{"compound": "MgCd2S2Te", "space_group": "#156", "system": "+3% equibiaxial strain in (0001)", "method": "PBEsol", "volume [Å³/atom]": 28.0}
{"compound": "VSi5C6", "space_group": "#156", "method": "r2SCAN+D3(BJ)-ATM", "volume [Å³/atom]": 10.5}